Relaxed structures from a DFT study of a Si dangling bond (backed by two C and one O) near the interface of SiO2 on 3C-SiC(001)

They can include metastable forms and reference structures, such as a clean host or a free molecule. Learned potentials proposed many of the starting structures, and made any amorphous part.

A reaction's end (C78H5O73Si115, net moment 1 μB), relaxed in r2SCAN:
271
Lattice="11.1075 0 0 0 11.1075 0 -0.1106 0.0159 25.7535" pbc="T T T"
O 9.506 7.98 0.017
Si 0.605 4.345 0.499
Si 7.942 4.882 0.544
Si 3.519 5.677 0.518
Si 5.813 7.894 0.558
Si 8.644 9.233 0.604
Si 6.694 0.995 0.738
Si 2.758 1.547 0.665
Si 1.528 8.843 0.704
Si 11.018 0.092 0.814
Si 9.413 2.422 0.812
Si 5.19 3.354 0.825
Si 10.273 6.829 0.824
Si 4.233 10.267 0.873
C 2.099 5.026 1.584
C 4.642 6.82 1.592
C 6.512 4.287 1.724
C 7.23 8.537 1.654
C 1.303 0.923 1.754
C 8.073 1.662 1.84
C 3.863 2.508 1.824
C 10.672 3.405 1.768
C 8.963 5.917 1.763
C 0.453 7.735 1.785
C 2.906 9.419 1.832
C 9.744 10.244 1.779
C 5.539 0.022 1.859
Si 2.953 3.811 2.807
Si 5.566 5.569 2.758
Si 1.304 6.38 2.775
Si 8.069 7.229 2.791
Si 3.79 8.076 2.799
Si 6.41 9.811 2.843
Si 8.91 0.388 2.896
Si 4.694 1.275 2.943
Si 0.448 2.171 2.859
Si 7.285 2.998 2.889
Si 9.821 4.673 2.873
Si 10.643 8.976 2.876
Si 2.104 10.717 2.901
C 10.244 1.278 3.93
C 4.262 4.703 3.868
C 0.01 5.549 3.91
C 6.801 6.412 3.906
C 2.553 7.219 3.909
C 9.355 8.09 3.914
C 5.098 8.939 3.898
C 3.394 0.427 3.992
C 5.982 2.152 3.976
C 1.704 3.002 3.96
C 8.55 3.84 3.975
C 0.815 9.843 3.955
C 7.658 10.643 3.979
Si 11.081 0.007 5.042
Si 6.819 0.842 5.048
Si 9.397 2.553 5.042
Si 5.106 3.435 5.018
Si 0.847 4.278 5.032
Si 7.67 5.133 5.02
Si 3.41 5.963 5.001
Si 10.237 6.823 5.003
Si 5.952 7.679 5.01
Si 1.688 8.527 5.004
Si 8.519 9.368 5.037
Si 4.253 10.226 5.026
Si 2.545 1.718 5.056
C 1.258 0.859 6.133
C 8.11 1.695 6.12
C 3.831 2.573 6.125
C 10.673 3.419 6.129
C 6.387 4.282 6.108
C 2.128 5.127 6.112
C 8.956 5.98 6.112
C 4.674 6.828 6.103
C 0.405 7.682 6.096
C 7.234 8.523 6.121
C 2.963 9.382 6.109
C 9.805 10.239 6.113
C 5.53 11.09 6.123
Si 8.958 0.411 7.204
Si 4.681 1.276 7.208
Si 0.41 2.136 7.225
Si 7.248 2.987 7.191
Si 2.972 3.849 7.21
Si 9.808 4.699 7.212
Si 5.528 5.555 7.196
Si 1.261 6.408 7.196
Si 8.101 7.255 7.213
Si 3.814 8.106 7.2
Si 10.665 8.965 7.197
Si 6.391 9.81 7.213
Si 2.108 10.674 7.208
C 3.386 0.426 8.302
C 10.231 1.263 8.298
C 5.977 2.13 8.281
C 1.692 3.001 8.31
C 8.523 3.831 8.294
C 4.248 4.707 8.288
C -0.015 5.563 8.302
C 6.806 6.395 8.29
C 2.523 7.271 8.29
C 9.396 8.119 8.297
C 5.095 8.96 8.295
C 0.823 9.823 8.298
C 7.69 10.662 8.292
Si 6.846 0.844 9.364
Si 2.538 1.719 9.398
Si 9.38 2.539 9.383
Si 5.117 3.419 9.358
Si 0.834 4.284 9.4
Si 7.658 5.112 9.375
Si 3.373 5.988 9.368
Si 10.246 6.849 9.401
Si 5.953 7.675 9.376
Si 1.665 8.549 9.396
Si 8.554 9.396 9.399
Si 4.238 10.245 9.383
Si -0.035 11.094 9.405
C 8.947 5.972 10.434
C 7.269 8.515 10.438
C 5.559 11.102 10.418
C 1.226 0.863 10.478
C 8.126 1.67 10.489
C 3.851 2.592 10.454
C 10.652 3.398 10.465
C 6.381 4.244 10.474
C 2.102 5.173 10.49
C 4.639 6.829 10.452
C 0.405 7.728 10.533
C 2.929 9.399 10.489
C 9.817 10.247 10.552
Si 4.728 1.286 11.492
Si 2.987 3.896 11.536
Si 9.778 4.683 11.504
Si 5.495 5.55 11.525
Si 8.109 7.229 11.538
Si 6.41 9.801 11.475
Si 0.39 2.143 11.591
Si 7.267 2.939 11.556
Si 1.239 6.45 11.632
Si 3.784 8.101 11.558
Si 2.08 10.716 11.565
Si 8.967 0.419 11.667
Si 10.663 8.982 11.698
C 3.437 0.46 12.52
C 5.119 8.965 12.515
C 1.746 2.995 12.569
C 8.502 3.844 12.609
C 11.021 5.543 12.585
C 6.78 6.394 12.557
C 7.65 10.593 12.643
C 6.018 2.075 12.671
C 4.227 4.739 12.689
C 9.373 8.029 12.75
C 10.212 1.341 12.844
C 2.504 7.292 12.816
C 0.817 9.933 12.812
Si 4.273 10.262 13.517
Si 2.719 1.787 13.598
Si 5.129 3.409 13.647
Si 0.874 4.292 13.581
Si 7.521 5.063 13.62
Si 5.962 7.703 13.582
Si 6.66 0.615 13.731
Si 9.475 2.829 13.834
Si 9.995 6.545 13.778
Si 1.866 8.784 13.846
Si 8.366 9.245 13.773
Si 3.544 6.09 13.89
Si 0.212 0.284 13.986
O 3.936 2.564 14.42
O 10.803 3.559 14.43
O 6.315 4.259 14.432
O 3.196 9.519 14.438
O 5.363 11.011 14.424
O 1.611 1.002 14.476
O 8.671 5.835 14.463
O 4.831 6.957 14.457
O 7.091 8.462 14.48
H 9.211 9.758 14.846
O 7.562 0.67 15.066
O 10.921 6.569 15.107
O 8.604 2.861 15.225
H 2.118 3.501 15.31
O 1.089 8.689 15.26
H 1.575 3.012 15.437
O 2.974 5.638 15.369
O 10.661 0.212 15.498
Si 7.891 1.767 16.188
Si 0.41 7.589 16.193
O 6.521 2.172 16.937
Si 10.55 0.898 16.978
Si 2.614 5.744 16.956
H 5.65 9.607 17.008
O 0.235 2.317 17.095
O 10.374 8.253 17.069
O 8.973 1.203 17.23
O 1.464 6.861 17.16
O 2.011 4.321 17.381
O 3.806 6.147 17.957
O 5.671 9.5 17.962
Si 1.006 3.311 18.118
O 5.562 4.278 18.087
O 6.287 6.879 18.169
O 8.174 8.64 18.237
O -0.066 11.028 18.166
Si 5.939 2.73 18.347
Si 9.63 8.02 18.478
Si 5.226 5.758 18.629
Si 6.637 8.394 18.634
O 9.531 6.427 18.799
O 4.622 1.896 18.872
O 1.935 2.352 19.016
O -0.04 4.2 18.975
O 7.198 2.68 19.358
O 10.423 8.905 19.599
Si 10.553 10.534 19.635
Si 3.309 2.117 19.827
Si 10.142 5.27 19.765
O 9.079 0.019 19.922
O 5.277 5.773 20.247
O 6.511 8.565 20.245
O 8.974 4.38 20.464
Si 7.839 3.243 20.733
O 3.683 3.426 20.672
O 10.987 6.163 20.822
O 0.429 11.111 20.778
O 2.887 0.995 20.919
O 1.943 8.141 20.861
O 6.602 11.119 20.896
O 2.373 5.601 20.978
O 4.304 9.585 21.097
Si 8.172 0.361 21.205
Si 5.908 9.677 21.258
Si 1.283 6.724 21.372
O 8.379 1.939 21.537
O 6.642 3.892 21.584
Si 5.752 5.228 21.696
Si 1.619 0.438 21.786
Si 3.113 4.429 21.785
Si 2.991 8.983 21.814
O 8.675 10.508 22.436
O 6.622 6.299 22.487
O 2.169 10.203 22.493
O 4.421 4.947 22.566
O 2.077 3.797 22.819
O 6.353 9.429 22.809
O 1.084 1.462 22.952
O 1.123 6.85 22.989
O 3.466 7.957 22.983
O 8.329 7.878 23.362
Si 7.89 9.44 23.377
Si 1.484 2.755 23.875
Si 7.251 6.768 23.875
Si 2.356 7.275 23.947
O 0.409 3.517 24.829
O 7.823 5.607 24.827
O 2.863 6.028 24.787
O 6.117 7.326 24.876
O 8.103 9.889 24.919
O 2.532 2.4 25.042
O 2.001 8.29 25.102
H 7.061 0.263 25.37
O 3.366 0.268 25.737
O 10.081 1.25 25.735
O 5.789 2.219 25.708
O 8.536 3.544 25.696
O 4.374 4.507 25.716
O 10.92 5.737 25.687
O 4.872 9.186 25.739
O 0.548 10.061 25.74

A reaction's end (C78H5O73Si115, net moment 1 μB), relaxed in r2SCAN:
271
Lattice="11.1075 0 0 0 11.1075 0 -0.1106 0.0159 25.7535" pbc="T T T"
O 9.499 7.981 0.019
Si 0.599 4.346 0.494
Si 7.938 4.88 0.549
Si 3.513 5.679 0.507
Si 5.809 7.896 0.559
Si 8.639 9.235 0.603
Si 6.689 0.994 0.737
Si 2.751 1.546 0.662
Si 1.522 8.844 0.71
Si 11.014 0.091 0.812
Si 9.408 2.421 0.811
Si 5.184 3.354 0.821
Si 10.267 6.829 0.825
Si 4.227 10.267 0.873
C 2.093 5.029 1.577
C 4.636 6.821 1.588
C 6.505 4.286 1.723
C 7.225 8.539 1.654
C 1.297 0.923 1.752
C 8.068 1.662 1.839
C 3.855 2.509 1.819
C 10.667 3.405 1.765
C 8.959 5.917 1.766
C 0.446 7.736 1.786
C 2.901 9.421 1.835
C 9.739 10.245 1.779
C 5.533 0.023 1.858
Si 2.947 3.813 2.801
Si 5.559 5.569 2.755
Si 1.3 6.38 2.773
Si 8.063 7.23 2.79
Si 3.785 8.077 2.797
Si 6.405 9.812 2.842
Si 8.905 0.389 2.895
Si 4.687 1.276 2.941
Si 0.442 2.171 2.857
Si 7.279 2.997 2.888
Si 9.817 4.672 2.872
Si 10.637 8.977 2.876
Si 2.099 10.718 2.901
C 10.238 1.279 3.928
C 4.255 4.704 3.865
C 0.006 5.549 3.908
C 6.795 6.413 3.904
C 2.547 7.22 3.907
C 9.349 8.091 3.914
C 5.093 8.94 3.897
C 3.388 0.429 3.991
C 5.975 2.153 3.974
C 1.698 3.003 3.957
C 8.545 3.84 3.973
C 0.81 9.844 3.954
C 7.652 10.644 3.978
Si 11.076 0.008 5.04
Si 6.813 0.843 5.046
Si 9.391 2.553 5.04
Si 5.099 3.436 5.015
Si 0.842 4.278 5.029
Si 7.663 5.134 5.017
Si 3.405 5.964 4.998
Si 10.232 6.824 5.001
Si 5.947 7.68 5.009
Si 1.683 8.528 5.002
Si 8.513 9.369 5.036
Si 4.247 10.227 5.024
Si 2.539 1.72 5.054
C 1.252 0.86 6.131
C 8.103 1.697 6.118
C 3.825 2.575 6.122
C 10.668 3.419 6.127
C 6.38 4.284 6.104
C 2.123 5.128 6.11
C 8.95 5.98 6.109
C 4.668 6.829 6.101
C 0.401 7.683 6.093
C 7.229 8.524 6.12
C 2.958 9.383 6.106
C 9.799 10.239 6.111
C 5.524 11.091 6.122
Si 8.952 0.412 7.2
Si 4.674 1.278 7.206
Si 0.404 2.137 7.223
Si 7.24 2.99 7.187
Si 2.966 3.85 7.208
Si 9.802 4.7 7.209
Si 5.522 5.556 7.193
Si 1.257 6.409 7.193
Si 8.096 7.256 7.211
Si 3.809 8.108 7.197
Si 10.662 8.965 7.194
Si 6.385 9.812 7.21
Si 2.103 10.675 7.207
C 3.38 0.429 8.302
C 10.225 1.263 8.295
C 5.969 2.134 8.277
C 1.686 3.002 8.309
C 8.516 3.832 8.288
C 4.241 4.709 8.286
C -0.019 5.563 8.298
C 6.801 6.396 8.287
C 2.519 7.273 8.288
C 9.394 8.118 8.294
C 5.088 8.963 8.293
C 0.819 9.821 8.296
C 7.683 10.665 8.289
Si 6.837 0.849 9.359
Si 2.532 1.722 9.4
Si 9.371 2.539 9.376
Si 5.108 3.422 9.357
Si 0.828 4.284 9.398
Si 7.652 5.112 9.37
Si 3.367 5.99 9.366
Si 10.246 6.848 9.398
Si 5.947 7.677 9.371
Si 1.662 8.548 9.397
Si 8.551 9.397 9.392
Si 4.232 10.249 9.383
Si -0.039 11.093 9.401
C 5.55 0.006 10.414
C 8.945 5.97 10.424
C 4.634 6.832 10.45
C 7.266 8.519 10.428
C 1.22 0.86 10.477
C 8.116 1.673 10.483
C 3.843 2.599 10.459
C 10.643 3.396 10.457
C 6.372 4.246 10.471
C 2.097 5.175 10.487
C 0.406 7.723 10.536
C 2.924 9.401 10.492
C 9.816 10.245 10.545
Si 4.716 1.292 11.498
Si 2.976 3.906 11.541
Si 9.768 4.68 11.497
Si 5.491 5.555 11.522
Si 8.112 7.231 11.521
Si 6.407 9.812 11.459
Si 0.38 2.138 11.58
Si 7.253 2.94 11.553
Si 1.236 6.439 11.64
Si 3.783 8.104 11.558
Si 2.075 10.717 11.571
Si 8.961 0.42 11.653
Si 10.665 8.98 11.693
C 3.422 0.474 12.529
C 6.787 6.401 12.539
C 5.12 8.983 12.499
C 1.724 3.002 12.559
C 8.487 3.842 12.603
C 11.013 5.519 12.585
C 7.648 10.599 12.626
C 6.007 2.078 12.68
C 4.222 4.753 12.699
C 9.375 8.026 12.731
C 10.199 1.331 12.833
C 2.511 7.286 12.832
C 0.814 9.927 12.819
Si 6 7.738 13.548
Si 4.267 10.272 13.51
Si 2.693 1.808 13.612
Si 0.816 4.238 13.594
Si 7.513 5.069 13.613
Si 6.657 0.607 13.728
Si 5.118 3.417 13.657
Si 8.387 9.258 13.748
Si 9.436 2.803 13.825
Si 9.988 6.54 13.766
Si 3.611 6.132 13.915
Si 1.869 8.778 13.858
Si 0.203 0.278 13.981
O 3.911 2.586 14.434
O 10.748 3.526 14.445
O 6.305 4.274 14.431
H 1.735 4.991 14.415
O 4.891 7.01 14.439
O 3.198 9.523 14.433
O 5.354 11.016 14.42
O 1.585 1.02 14.485
O 8.663 5.838 14.455
O 7.118 8.485 14.463
H 9.247 9.767 14.808
O 7.556 0.617 15.068
H 1.839 3.371 15.147
O 10.905 6.583 15.095
O 8.554 2.823 15.208
O 1.126 8.664 15.289
O 3.175 5.736 15.448
O 10.652 0.16 15.487
Si 7.878 1.721 16.186
Si 0.416 7.564 16.2
O 6.517 2.135 16.943
Si 10.538 0.844 16.964
Si 2.621 5.692 16.962
H 5.676 9.628 16.998
O 0.208 2.262 17.06
O 1.98 4.222 17.131
O 10.386 8.235 17.081
O 8.963 1.151 17.22
O 1.446 6.786 17.157
Si 1.032 3.265 18.013
O 5.703 9.532 17.953
O 5.594 4.259 18.092
O 3.706 6 18.109
O 6.168 6.889 18.158
O 8.159 8.55 18.234
O -0.069 10.982 18.156
Si 5.967 2.711 18.357
Si 9.631 7.976 18.479
Si 6.61 8.379 18.628
Si 5.196 5.711 18.669
O 9.565 6.38 18.79
O 4.663 1.876 18.904
O 1.998 2.336 18.901
O 0.062 4.203 18.912
O 7.24 2.667 19.352
O 10.412 8.867 19.606
Si 10.547 10.496 19.627
Si 10.221 5.23 19.731
Si 3.314 2.116 19.799
O 9.067 11.08 19.899
O 6.494 8.561 20.239
O 5.325 5.721 20.278
O 9.078 4.313 20.432
O 3.646 3.443 20.63
Si 7.912 3.214 20.719
O -0.047 6.123 20.791
O 0.412 11.094 20.77
O 2.851 1.016 20.896
O 1.946 8.165 20.859
O 6.611 11.115 20.903
O 2.466 5.659 21.056
O 4.305 9.608 21.106
Si 8.188 0.334 21.196
Si 5.91 9.677 21.259
Si 1.316 6.738 21.379
O 8.435 1.905 21.522
O 6.744 3.878 21.597
Si 5.805 5.176 21.721
Si 1.598 0.446 21.775
Si 3.147 4.417 21.802
Si 2.991 9.004 21.819
O 8.691 10.484 22.428
O 6.627 6.286 22.504
O 2.167 10.224 22.493
O 4.486 4.835 22.589
O 2.084 3.791 22.813
O 6.36 9.419 22.807
O 1.059 1.471 22.938
O 1.106 6.888 22.99
O 3.46 7.975 22.987
O 8.337 7.87 23.367
Si 7.897 9.431 23.376
Si 1.474 2.756 23.867
Si 7.257 6.766 23.885
Si 2.35 7.286 23.947
O 0.404 3.525 24.82
O 7.826 5.608 24.837
O 2.865 6.027 24.768
O 6.119 7.329 24.879
O 8.103 9.89 24.916
O 2.517 2.39 25.035
O 2.011 8.285 25.12
H 7.054 0.258 25.372
O 3.361 0.267 25.736
O 10.077 1.25 25.733
O 5.785 2.218 25.706
O 8.529 3.541 25.697
O 4.367 4.506 25.713
O 10.913 5.74 25.686
O 4.867 9.187 25.739
O 0.543 10.058 25.739

A reaction's end (C78H5O73Si115, net moment 1 μB), relaxed in r2SCAN:
271
Lattice="11.1075 0 0 0 11.1075 0 -0.1106 0.0159 25.7535" pbc="T T T"
O 9.471 7.995 0.007
O 4.947 9.203 0.017
Si 0.576 4.38 0.496
Si 7.893 4.891 0.546
Si 3.507 5.713 0.483
Si 5.772 7.929 0.597
Si 8.609 9.248 0.594
Si 2.719 1.569 0.667
Si 10.993 0.107 0.815
Si 6.672 1.005 0.754
Si 9.389 2.443 0.816
Si 5.162 3.362 0.827
Si 10.237 6.855 0.83
Si 1.493 8.868 0.758
Si 4.195 10.298 0.898
C 2.075 5.065 1.559
C 4.608 6.842 1.607
C 6.477 4.3 1.733
C 7.202 8.566 1.666
C 1.27 0.943 1.761
C 8.048 1.685 1.848
C 3.829 2.528 1.824
C 10.648 3.43 1.767
C 8.924 5.938 1.758
C 0.406 7.761 1.809
C 9.71 10.264 1.775
C 5.508 0.049 1.877
C 2.875 9.451 1.867
Si 2.924 3.842 2.797
Si 5.533 5.588 2.763
Si 1.274 6.405 2.777
Si 8.036 7.251 2.796
Si 3.759 8.098 2.814
Si 8.883 0.409 2.899
Si 0.419 2.194 2.861
Si 7.255 3.018 2.896
Si 9.789 4.695 2.871
Si 10.602 9.001 2.888
Si 6.382 9.836 2.856
Si 2.071 10.747 2.921
Si 4.661 1.301 2.953
C 10.216 1.3 3.934
C 4.23 4.724 3.872
C 11.088 5.569 3.91
C 6.771 6.432 3.911
C 2.52 7.239 3.918
C 9.319 8.111 3.924
C 5.071 8.96 3.908
C 3.364 0.455 4.006
C 5.952 2.175 3.984
C 1.677 3.029 3.958
C 8.523 3.861 3.978
C 0.779 9.867 3.966
C 7.631 10.666 3.987
Si 11.05 0.031 5.05
Si 9.369 2.574 5.045
Si 5.076 3.458 5.023
Si 0.818 4.299 5.033
Si 7.642 5.154 5.023
Si 3.38 5.983 5.006
Si 10.208 6.844 5.007
Si 5.924 7.699 5.017
Si 1.656 8.548 5.01
Si 8.488 9.389 5.046
Si 4.224 10.249 5.033
Si 6.791 0.865 5.054
Si 2.515 1.746 5.062
C 5.504 0.004 6.13
C 1.229 0.883 6.138
C 8.083 1.717 6.126
C 3.803 2.596 6.131
C 10.646 3.438 6.132
C 6.36 4.303 6.112
C 2.098 5.146 6.118
C 8.929 5.999 6.115
C 4.646 6.847 6.109
C 0.376 7.702 6.101
C 7.206 8.542 6.129
C 2.934 9.402 6.113
C 9.775 10.26 6.121
Si 8.931 0.432 7.211
Si 4.653 1.297 7.212
Si 0.382 2.156 7.231
Si 7.221 3.008 7.195
Si 2.944 3.868 7.216
Si 9.781 4.718 7.215
Si 5.502 5.574 7.201
Si 1.233 6.428 7.2
Si 8.075 7.274 7.218
Si 3.786 8.126 7.203
Si 10.638 8.985 7.202
Si 6.364 9.831 7.218
Si 2.08 10.695 7.212
C 3.359 0.447 8.305
C 10.205 1.282 8.306
C 5.951 2.15 8.284
C 1.664 3.018 8.317
C 8.499 3.848 8.296
C 4.223 4.725 8.293
C 11.066 5.58 8.306
C 6.783 6.412 8.293
C 2.496 7.291 8.293
C 9.371 8.136 8.303
C 5.068 8.981 8.298
C 0.797 9.842 8.302
C 7.663 10.683 8.3
Si 6.819 0.865 9.37
Si 2.511 1.735 9.405
Si 9.353 2.557 9.389
Si 5.092 3.436 9.363
Si 0.807 4.301 9.404
Si 7.636 5.127 9.377
Si 3.347 6.007 9.369
Si 10.222 6.865 9.405
Si 5.929 7.694 9.374
Si 1.639 8.568 9.399
Si 8.53 9.414 9.403
Si 4.212 10.267 9.385
Si 11.048 11.112 9.412
C 5.53 0.018 10.422
C 8.926 5.983 10.439
C 4.618 6.848 10.447
C 7.245 8.533 10.437
C 1.202 0.876 10.49
C 8.1 1.688 10.498
C 3.824 2.61 10.458
C 10.627 3.413 10.472
C 6.363 4.256 10.477
C 2.077 5.19 10.49
C 0.381 7.743 10.537
C 2.906 9.419 10.489
C 9.797 10.262 10.559
Si 4.696 1.307 11.501
Si 2.962 3.917 11.536
Si 9.754 4.693 11.516
Si 5.477 5.566 11.514
Si 8.086 7.244 11.534
Si 3.764 8.121 11.549
Si 6.385 9.822 11.469
Si 0.367 2.16 11.6
Si 7.242 2.953 11.57
Si 1.217 6.464 11.632
Si 2.059 10.726 11.577
Si 8.945 0.434 11.67
Si 10.642 8.994 11.706
C 3.403 0.487 12.534
C 6.759 6.409 12.549
C 5.094 8.99 12.508
C 1.718 3.026 12.575
C 8.485 3.847 12.633
C 10.999 5.558 12.595
C 7.625 10.609 12.636
C 5.983 2.094 12.686
C 4.215 4.757 12.673
C 9.346 8.044 12.747
C 2.495 7.304 12.8
C 0.807 9.925 12.834
C 10.198 1.345 12.85
Si 4.246 10.284 13.516
Si 2.682 1.822 13.614
Si 0.841 4.309 13.603
Si 7.489 5.075 13.621
Si 5.949 7.729 13.564
Si 6.631 0.624 13.728
Si 5.09 3.43 13.662
Si 3.559 6.118 13.848
Si 9.958 6.561 13.778
Si 8.341 9.262 13.77
Si 9.467 2.821 13.859
Si 1.863 8.765 13.87
Si 0.21 0.275 13.973
O 3.871 2.624 14.444
O 6.286 4.274 14.44
O 4.826 6.986 14.44
O 3.176 9.541 14.439
O 5.33 11.034 14.424
O 1.561 1.067 14.495
O 10.796 3.553 14.464
O 8.632 5.854 14.461
O 7.066 8.483 14.477
H 9.179 9.749 14.852
O 7.535 0.627 15.06
O 10.862 6.558 15.113
O 8.604 2.79 15.253
O 2.999 5.656 15.298
O 1.176 8.567 15.318
O 10.67 0.048 15.462
Si 7.904 1.676 16.21
Si 0.44 7.48 16.227
Si 10.551 0.738 16.933
H 8.747 4.525 16.908
Si 2.615 5.545 16.863
O 6.57 2.051 17.028
O 0.181 2.174 16.972
O 2.085 4.028 16.954
H 5.926 9.604 16.959
O 8.979 1.026 17.205
O 1.427 6.608 17.153
O 10.46 8.178 17.154
H 8.314 4.777 17.455
Si 1.152 3.088 17.864
O 5.935 9.564 17.918
O 5.718 4.255 17.969
O 3.735 5.868 17.984
O -0.028 10.903 18.13
O 6.123 6.904 18.173
Si 6.074 2.743 18.407
O 8.257 8.36 18.408
O 2.121 2.033 18.616
Si 5.219 5.648 18.606
Si 9.771 7.89 18.583
Si 6.675 8.343 18.673
O 0.317 4.088 18.83
O 9.819 6.303 18.909
O 4.772 2.026 19.102
O 7.359 2.765 19.388
Si 10.614 10.47 19.623
Si 3.271 2.178 19.734
Si 10.537 5.098 19.721
O 10.537 8.837 19.674
O 9.115 11.009 19.879
O 5.387 5.515 20.213
O 3.105 3.671 20.314
O 6.444 8.554 20.266
O 9.442 4.141 20.433
O 0.459 0.067 20.723
Si 8.156 3.202 20.728
O 0.361 5.922 20.759
O 6.665 0.013 20.866
O 2.031 8.236 20.873
O 2.861 1.192 20.956
O 4.301 9.739 21.103
Si 8.247 0.279 21.178
Si 5.905 9.723 21.25
O 8.538 1.838 21.518
O 2.871 5.914 21.458
Si 1.516 6.79 21.45
O 7.162 4.059 21.643
Si 5.883 5.019 21.674
Si 1.594 0.554 21.771
Si 3.172 4.372 21.764
Si 3.013 9.126 21.851
O 4.661 4.201 22.35
O 8.705 10.389 22.398
O 2.162 10.34 22.493
O 6.27 6.264 22.593
O 2.097 3.831 22.814
O 6.319 9.473 22.807
O 0.998 1.545 22.93
O 1.119 7.032 23.015
O 3.474 8.167 23.075
O 8.194 7.796 23.321
Si 7.855 9.388 23.358
Si 1.453 2.809 23.863
Si 7.093 6.731 23.88
Si 2.386 7.369 23.971
O 2.964 6.075 24.704
O 0.385 3.58 24.811
O 7.698 5.577 24.818
O 6.052 7.358 24.921
O 8.073 9.868 24.888
O 2.477 2.408 25.038
O 2.014 8.241 25.227
H 7.055 0.245 25.411
O 3.332 0.289 25.75
O 10.059 1.272 25.737
O 5.769 2.225 25.715
O 8.514 3.566 25.702
O 4.347 4.513 25.717
O 10.889 5.773 25.691
O 0.531 10.072 25.748
